Computed values

When Ba3PbI2 (C2/c) is calculated with r2SCAN+rVV10, the shortest Ba–Pb distance is 3.42 Å and the shortest Ba–I distance is 3.57 Å. We ran r²SCAN on Cd₂OTe (I4̄2d) and found that its shear modulus is 14.8 GPa, its Young's modulus (Y) is 41.3 GPa, its ν is 0.40, its density is 6.43 g/cm³, its B is 66.2 GPa and its universal anisotropy factor AU is 1.8. When AuAsF₆ (Ia3̄) is calculated with r²SCAN, the calculated band gap is 1.08 eV. When Sr₈RhSi₂O₁₄ (C2) is calculated with r²SCAN, the calculated direct band gap is 0.58 eV. When Mg5Cu3 (P4/mmm) is calculated with r²SCAN, the C11 is 98.9 GPa, the C12 is 43.2 GPa, the C13 is 49.0 GPa, the C33 is 71.0 GPa, the C44 is 64.1 GPa and the C66 is 58.1 GPa. We ran r²SCAN on Na₅HgF₈ (I4̄) and found that its formation energy is -2.46 eV atom⁻¹. We ran r²SCAN on CeTiGe (I4/mmm) and found that its absorptive part ε2 of the interband dielectric function averaged from 800 to 2500 nm is 24. When VCr₃Mn₂ (Cm) is calculated with r²SCAN, the C46 is 2.0 GPa. When Sc₅InSi₂ (I4/mcm) is calculated with r²SCAN, the plasma frequency is 2.00 eV, the square root of the mean-square Fermi velocity is 2.23 ×10⁵ m/s, the ρ·λ is 29.8 ×10⁻¹⁶ Ω m², the ħω_p,min is 1.57 eV, the largest intraband plasma frequency is 2.18 eV and the resistivity × MFP along the best axis is 25.7 ×10⁻¹⁶ Ω m². We ran r2SCAN+U on V₃OF₅ (C2/m) and found that its C46 is 16.9 GPa. We ran r2SCAN+rVV10 on NaLuCl4 (Pbcn) and found that its mean Bader atomic volume of sodium is 9.3 Å^3, its mean Bader atomic volume of lutetium is 13.3 Å^3 and its mean Bader atomic volume of chlorine is 33.2 Å^3. When pyrochlore-type PbTcO₃ is calculated with r²SCAN, the real dielectric function ε1(633 nm) is 3.4 and the imaginary part of the dielectric function at 633 nm is 4.2.